First-principles data

* the gas-phase silylation Ni(dmap)2 + SiH2Cl2 → Ni(SiHCl2)(dmap) + Hdmap, Hdmap: 1-dimethylamino-2-propanol, dmap: 1-dimethylamino-2-propoxide: ωB97X-D3(BJ) length of the first reactant's nickel–oxygen bond undergoing reaction 1.84 Å, Mayer bond order of the reacting Ni-O bond in the first reactant 1.19, first reactant's Hirshfeld charge on nickel 0.17 e, internuclear distance of the reacting H–Si bond in the second reactant 1.47 Å, BO_Mayer(H–Si) of the reacting bond in reactant 2 0.94
* product complex of the gas-phase protolysis Ni(acac)2 + HI → Ni(acac)I + Hacac, triplet; Hacac: acetylacetone (enol), acac: acetylacetonate: ωB97X-D3(BJ) interatomic distance R(Ni-O) for the bond cleaved during the reaction 2.03 Å, Mayer bond index of the Ni-O bond that the reaction cleaves 0.32, interatomic distance R(H-I) for the bond cleaved during the reaction 4.96 Å, Mayer bond index of the H-I bond that the reaction cleaves 0.00, Ni-I internuclear distance for the bond formed in going from reactants to products 2.50 Å, bond order (Mayer) of the Ni–I bond formed on going from reactants to products 0.94